Simulation summary

r2SCAN meta-GGA predicts that Sr₂Mg₂P₃ (C2/m) has a phonon free energy Fph(50 K) of 37 meV/atom, a phonon free energy Fph(100 K) of 35 meV/atom, a phonon free energy Fph(200 K) of 19 meV/atom, a phonon free energy Fph(298 K) of -7 meV/atom, a phonon free energy Fph(600 K) of -127 meV/atom and a phonon free energy Fph(1000 K) of -346 meV/atom.
r2SCAN+rVV10 predicts that Ba2Zr6BCl17 (I4/m) (at 600 K) has a median heat-carrier MFP of 6.3 nm, a median velocity of the phonons responsible for heat conduction of 1.6 km s⁻¹ and a median relaxation time of heat-carrying phonons of 3.9 ps.
r2SCAN meta-GGA gives BaCu₂O₄ (I4₁/a) (300 K) a frequency at 50% cumulative lattice thermal conductivity of 51 1/cm and a frequency at 90% cumulative lattice thermal conductivity of 154 1/cm.
r2SCAN meta-GGA gives MgGaSb (Pnma) an rms vibrational amplitude of magnesium along a single axis at T = 0 K of 0.069 Å, an rms vibrational amplitude of gallium along a single axis at T = 0 K of 0.059 Å and an rms vibrational amplitude of antimony along a single axis at T = 0 K of 0.045 Å.